Simulation summary

When the reaction 1/2 Br2(g) → Br(surface) on Br-covered Ru(10-10) at a coverage of 13.1 Br atoms/nm², starting from the clean surface (lateral cell area of 0.92 nm²) is calculated with rev-vdW-DF2//r2SCAN+rVV10 (remark: r2SCAN+rVV10 missed its lab check; a rebuilt layer, which a real surface needn't reach; its electronic state is in doubt; r2SCAN+rVV10's magnetism here may be an artefact), the coverage-averaged reaction energy, 0 → this coverage is -1.47 eV and the mean energy of reaction for raising the coverage from 8.7 per nm² to this value is -0.09 eV.

When the reaction 1/2 O2(g) → O(surface) on 4H-SiC(000-1) with one H on each top C atom, after adsorbing 24.4 O per nm² (lateral cell area of 0.98 nm²) is calculated with RPBE//r2SCAN+rVV10 (remark: r2SCAN+rVV10 missed its lab check on metals; a rebuilt layer, which a real surface needn't reach; on the hexagonally stacked one of this polytype's two terraces), the coverage-averaged reaction energy, 0 → this coverage is -2.84 eV and the mean energy of reaction for raising the coverage from 12.2 per nm² to this value is -3.06 eV.

We ran r2SCAN+rVV10 on the reaction NH2(surface) + 1/2 Cl2(g) → Cl(surface) + 1/2 N2(g) + H2(g) on partially Cl-exchanged GaN(10-10) (4.1 NH$_{2}$ per nm² replaced by Cl), originally with one NH$_{2}$ on each top Ga and one H on each top N (lateral cell area of 0.99 nm²) (remark: not checked against measurements) and found that its coverage-averaged reaction energy, 0 → this coverage is -1.02 eV.

We ran RPBE//r2SCAN+rVV10 on the reaction HI(g) → I(surface) + 1/2 H2(g) on initially bare Ir(100), after adsorbing 0.9 I per nm² (1.18 nm² cell) (remark: r2SCAN+rVV10 missed its lab check) and found that its coverage-averaged reaction energy, 0 → this coverage is -1.76 eV.

When the reaction H2O(g) → O(surface) + H2(g) on O/H-Ge(111) (one H atop every surface Ge, 7.2 O per nm²) (lateral cell area of 1.25 nm²) is calculated with rev-vdW-DF2//r2SCAN+rVV10 (remark: r2SCAN+rVV10 missed its lab check on metals), the coverage-averaged reaction energy, 0 → this coverage is -0.11 eV.

We ran r2SCAN+rVV10 on the reaction NH2(surface) + HCl(g) → Cl(surface) + NH3(g) on β-Si3N4(10-10) with 4.5 NH2 and 4.5 NH per nm², after replacing 4.5 NH2 per nm² by Cl (1.32 nm² cell) (remark: not checked against measurements) and found that its coverage-averaged reaction energy, 0 → this coverage is -0.19 eV and its mean energy of reaction for raising the coverage from 3.0 per nm² to this value is -0.10 eV.

We ran r2SCAN+rVV10 on the reaction Br(g) → Br(surface) on Br/GaAs(110) with 11.8 Br atoms nm⁻² adsorbed on the originally clean surface (lateral cell area of 1.35 nm²) (remark: this method missed its lab check on metals; a rebuilt layer, which a real surface needn't reach) and found that its coverage-averaged reaction energy, 0 → this coverage is -2.56 eV.

We ran RPBE//r2SCAN+rVV10 on the reaction O(surface) + H2S(g) → S(surface) + H2O(g) on bixbyite-structure Y$_{2}$O$_{3}$(111) slab, originally clean, partially S-exchanged (0.5 O per nm² replaced) (lateral cell area of 1.94 nm²) (remark: not checked against measurements) and found that its coverage-averaged reaction energy, 0 → this coverage is -0.15 eV.

When the reaction HBr(g) → HBr(surface, split or whole) on initially bare (110)-oriented rutile SnO$_{2}$ after a surface uptake of 0.8 × 10¹⁴ HBr/cm² (lateral cell area of 1.29 nm²) is calculated with RPBE//r2SCAN+rVV10 (remark: not checked against measurements; sensitive to the slab's thickness), the coverage-averaged reaction energy, 0 → this coverage is -1.64 eV.

We ran rev-vdW-DF2//r2SCAN+rVV10 on the reaction HF(g) → HF(surface, split or whole) on initially bare diamond(100), with symmetric dimers (2×1), after adsorbing 11.9 HF per nm² (lateral cell area of 1.01 nm²) (remark: r2SCAN+rVV10 missed its lab check on metals; r2SCAN+rVV10's magnetism here may be an artefact) and found that its coverage-averaged reaction energy, 0 → this coverage is -2.14 eV and its mean energy of reaction for raising the coverage from 7.9 per nm² to this value is -0.33 eV.

When the reaction 1/2 O2(g) → O(surface) on O/ZrN(100) with 28.6 O atoms nm⁻² adsorbed on the originally clean surface (lateral cell area of 0.84 nm²) is calculated with rev-vdW-DF2//r2SCAN+rVV10 (remark: not checked against measurements; a rebuilt layer, which a real surface needn't reach; the slab may be too thin), the coverage-averaged reaction energy, 0 → this coverage is -3.17 eV and the mean energy of reaction for raising the coverage from 19.1 per nm² to this value is -2.69 eV.

When the reaction O(g) → O(surface) on O/RuAl(110) with 4.0 O atoms nm⁻² adsorbed on the originally clean surface (lateral cell area of 1.00 nm²) is calculated with rev-vdW-DF2//r2SCAN+rVV10 (remark: r2SCAN+rVV10 missed its lab check; a rebuilt layer, which a real surface needn't reach; r2SCAN+rVV10's magnetism here may be an artefact), the coverage-averaged reaction energy, 0 → this coverage is -6.84 eV.